compound  symmetry  case  theory  remark  result
ordered In₀.₅Ga₀.₅O  R-3m  (11-20) surface, thickness t = 9.0 Å  DFT-HSE06  doubtful  calculated minimum direct band gap 1.076 eV
1T-stannic selenide  P-3m1  substitutional sodium impurity at the tin site (Na_Sn), 1/9 substitution  rev-vdW-DF2  doubtful: it includes the strain energy of another functional's geometry  substitutional energy 1.00 eV
platinum ditelluride (PtTe₂)  P-3m1  substitutional zinc impurity at the platinum site (Zn_Pt), 1/9 substitution  SOGGA11  doubtful: it relaxed to a cell whose proportions differ from the given one's by over 8%  substitutional energy 1.02 eV
GeIrTi  P-6m2  substitutional antimony impurity at the germanium site (Sb_Ge), 1/12 substitution  optB88-vdW  -  D(E) averaged from about 0.4 eV below to about 0.4 eV above EF 0.644 states/eV per atom
Hf2FeIr  Fm-3m  Zr substituting for Hf, 1 in 16  BEEF-vdW  doubtful: it includes the strain energy of another functional's geometry  substitutional energy 0.21 eV
Pd5Sn  R32  Li substituting for Pd (next to 10 Pd and 2 Sn), 1 in 20  HISS  -  D(E) averaged from about 0.4 eV below to about 0.4 eV above EF 0.349 states/eV per atom
Rb2CuAuI4Br2  Fmmm  -  DFT-r2SCAN  doubtful: the cell and its end members may not have kept one structure  formation energy referenced to the I4/mmm phases of Rb₂CuAuI₆ and Rb₂CuAuBr₆ 14.91 meV atom⁻¹
LaTlSeTe  R3m  (11-20) surface, 4.5 Å film  DFT-HSE06  -  calculated minimum direct band gap 2.793 eV
TiMnRuSn  F-43m  (110) surface, 8.7 Å film  DFT-PBEsol  -  net magnetic moment μ 0.45 Bohr magnetons per atom
AsNiSb  Pmn2₁  -  DFT (LDA)  -  V/N 17.8 Å3/atom
PtTa  P4/nmm  substitutional palladium impurity at the platinum site (Pd_Pt), 1/16 substitution  DFT-HSE06  -  D(E) averaged from about 0.4 eV below to about 0.4 eV above EF 0.350 states/eV per atom
CaHgSn  P63mc  (10-10) surface, 12.5 Å film  r2SCAN+SOC  -  WF 4.19 eV
Cl₆KLiMn  P312  (11-20) surface, thickness t = 12.5 Å  r2SCAN+rVV10  doubtful: it includes the strain energy of another functional's geometry  specific surface energy 0.38 J m-2
Bi₂CaO₄  C2/m  -  DFT-PBEsol  -  lattice constant a 11.22 Å; b lattice parameter 3.503 Å; c 6.573 Å; ρ_calc 7.235 g/cm3; mean NN distance 2.207 Å; lattice angle β of the conventional cell 111.9 degrees
ordered Na₀.₅Li₀.₅BaNb₂O₆  I4/mmm  -  MS0  -  enthalpy of formation -2.85 eV atom⁻¹
KRhTe₂  P-3m1  (10-10) surface, thickness t = 10.6 Å  DFT-PBEsol  -  calculated bandgap 0.00 eV
Ba₄Bi₂S  C2/m  neutral sulfur-site vacancy (V_S), 28-atom host supercell, chemical potentials taken from the elemental phases  SCAN+rVV10  doubtful: it includes the strain energy of another functional's geometry  formation energy 4.96 eV
Au₃BaGa₂  P6/mmm  neutral gallium antisite on the barium site (Ga_Ba), 36-atom supercell  DFT-r2SCAN  -  D(E) averaged from about 0.4 eV below to about 0.4 eV above EF 0.383 states/eV per atom
In2GaAlSb4  P-4m2  Tl substituting for In (site 2 of 3), 1 in 8  TM  doubtful: it includes the strain energy of another functional's geometry  substitutional energy 0.61 eV
AgF₁₂Ta₂  P-1  substitutional oxygen impurity at the fluorine site (O_F) (site 4 of 6), 1/24 substitution  SOGGA  -  D(E) averaged from about 0.4 eV below to about 0.4 eV above EF 0.172 states/eV per atom
Br₃LiSn  Cmc2₁  two-dimensional crystal, thickness 1 layer  DFT-HSE06  -  calculated bandgap 3.59 eV
IrBi3O7  Cmcm  Se substituting for Bi (4-fold site), 1 in 12  PET-MAD-S 1.6 (machine-learned potential)  doubtful: the cell's symmetry or starting geometry may have kept it from a lower structure  substitutional energy 3.10 eV
BaO₃Sn₂  C2/c  (110) surface, thickness t = 10.0 Å  DFT-PBEsol  -  specific surface energy 0.45 J m-2
molybdenum diphosphide (MoP₂)  Cmc2₁  (100) surface, thickness t = 4.7 Å  r2SCAN+rVV10  -  D(E) averaged from about 0.2 eV below to about 0.2 eV above EF 0.594 states/eV per atom
Cu₂Rb₂S₄Ti  P4₂/mcm  substitutional zinc impurity at the copper site (Zn_Cu), 1/8 substitution  DFT-PBEsol  -  substitutional energy 0.83 eV
SiSe2  P-4m2  sheet, 2 layers  r2SCAN+D3(BJ)  -  CBM depth below vacuum 3.65 eV
MoIr5Al4  P4/mmm  neutral Mo vacancy, 40-atom cell, from the pure elements  DFT-r2SCAN  -  formation energy 3.06 eV
bismuth pyrotitanate (Bi₂Ti₂O₇)  C2/m  (110) surface, thickness t = 11.2 Å  DFT-PBEsol  -  specific surface energy 0.52 J m-2
ordered HgAl₀.₅In₃.₅Sb₄Te  Pm  -  sX-LDA  doubtful: it includes the strain energy of another functional's geometry  formation energy referenced to the R3m phases of HgIn₄Sb₄Te and HgAl₄Sb₄Te 6.308 meV atom⁻¹
Cd₂CuInS₄  I-42m  -  DFT-HSE06  -  calculated minimum direct band gap 1.484 eV
Au₈Ca₂Sn  P-1  substitutional indium impurity at the gold site (In_Au) (site 4 of 4), 1/24 substitution  DFT-HSE06  -  D(E) averaged from about 0.4 eV below to about 0.4 eV above EF 0.277 states/eV per atom
Ge₄PdPt₂  P2/m  -  MACE-MPA-0 (machine-learned potential)  -  V/N 17.9 Å3/atom